Ca1 Co1 In1 in Pnma; mBEEF; density of states within about 0.4 eV of the Fermi energy: 0.972 states/eV per atom
VMo2Si3C6 in P3m1, +3% uniaxial strain along [1-100]; GGA-PBEsol; density of states within about 0.4 eV of the Fermi energy: 0.306 states/eV per atom; strain energy per atom: 8.334 meV per atom; uniaxial normal stress (compression negative): 8.060 GPa
As1 Bi1 Mg6 Pd8 in P2/m; GGA-PBEsol; density of states within about 0.4 eV of the Fermi energy: 0.337 states/eV per atom
Al2 Ba3 Ge1 Si1 in C2/c; r²SCAN; density of states within about 0.4 eV of the Fermi energy: 0.416 states/eV per atom; total energy with respect to the Imm2-ordered phase: -0.225 meV per atom
Mo2 N4 V1 Zr1 in P-1; N12 (remark: doubtful: the cells may differ in a second way, such as a distortion that only some of them made, so their differences needn't come from the stated change); density of states within about 0.4 eV of the Fermi energy: 0.404 states/eV per atom
Au1 Ru1 Sc2 in Fm-3m; GGA-PBEsol; density of states within about 0.4 eV of the Fermi energy: 0.558 states/eV per atom
Au6 Bi3 Sb1 Sn2 in Amm2, +1.6% uniaxial strain parallel to [001]; MVS; density of states within about 0.4 eV of the Fermi energy: 0.406 states/eV per atom
Hf5 N8 Sc2 Zr1 in I4/mmm, -1% equibiaxial strain in (110); r²SCAN; density of states within about 0.4 eV of the Fermi energy: 0.273 states/eV per atom; strain energy per atom: 4.959 meV per atom; average in-plane stress (σ_xx + σ_yy)/2 (tensile > 0): -6.826 GPa
Cu3AsTe4 in Pmn21; vdW-DF3-opt2; density of states within about 0.4 eV of the Fermi energy: 0.443 states/eV per atom
Mo2 Nb2 Ta1 W6 in Cm, -1% equibiaxial strain in (100); HSE; density of states within about 0.4 eV of the Fermi energy: 0.354 states/eV per atom; strain energy per atom: 5.327 meV per atom; average in-plane stress (σ_xx + σ_yy)/2 (tensile > 0): -5.292 GPa
Ge10Sn3SiC2 in Cm; r²SCAN; density of states within about 0.4 eV of the Fermi energy: 0.130 states/eV per atom
Ta3NbFe4Co4Ga4 in P-43m, +1.5% biaxial strain in the (111) plane; r²SCAN; density of states within about 0.4 eV of the Fermi energy: 0.528 states/eV per atom; spin polarization near E_F: 56.79 %; largest single-site spin moment (m_max): 0.770 μ_B
NbMo3S7Se in Cm; r2SCAN+D3(BJ); density of states within about 0.4 eV of the Fermi energy: 0.279 states/eV per atom
PdAg3Au3In5 in P3m1, on the lattice of PdNi3Au3In5; r²SCAN; density of states within about 0.4 eV of the Fermi energy: 0.347 states/eV per atom
Mo2 Pt2 Se5 Te3 in Pm, in the unit cell of Hf2Pt2Se5Te3; r2SCAN+rVV10; density of states within about 0.4 eV of the Fermi energy: 0.570 states/eV per atom; spin polarization near E_F: 10.33 %; largest single-site spin moment (m_max): 1.195 μ_B
Cu2 S4 Sn1 Zn1 in Ama2; HSE; density of states within about 0.4 eV of the Fermi energy: 0.130 states/eV per atom
Mn1 S2 Se2 V2 in C2/m, uud state; MGGAC; density of states within about 0.4 eV of the Fermi energy: 0.591 states/eV per atom; spin polarization near E_F: 8.41 %; largest single-site spin moment (m_max): 3.844 μ_B
Al3 As6 P1 Sb4 in R3m; r²SCAN; density of states within about 0.4 eV of the Fermi energy: 0.112 states/eV per atom
Fe2Cu4Al5In3 in C2; v2-sregTM; density of states within about 0.4 eV of the Fermi energy: 0.443 states/eV per atom; spin polarization near E_F: -34.79 %; largest single-site spin moment (m_max): 1.305 μ_B
Mo1 Nb3 W4 in I4/mmm; SOGGA; density of states within about 0.4 eV of the Fermi energy: 0.515 states/eV per atom
La1 Si4 Y3 in Cm, Cm-ordered, unlike-pair fraction 44%; r²SCAN; density of states within about 0.4 eV of the Fermi energy: 0.572 states/eV per atom; energy relative to the Amm2 ordering with 39% unlike pairs: -8.044 meV per atom
Cd1 Ge1 Mg3 O6 in R3m; GGA-PBEsol; density of states within about 0.4 eV of the Fermi energy: 0.288 states/eV per atom
Al4 Co2 Ir3 in Pmmm, parallel spin configuration; r²SCAN; density of states within about 0.4 eV of the Fermi energy: 0.544 states/eV per atom; spin polarization near E_F: -45.25 %; largest single-site spin moment (m_max): 2.209 μ_B
Pt1 S1 Se1 in P3m1, +1% uniaxial strain parallel to [11-20]; rev-vdW-DF2; density of states within about 0.4 eV of the Fermi energy: 0.264 states/eV per atom; strain energy per atom: 0.810 meV per atom; uniaxial normal stress (compression negative): 1.303 GPa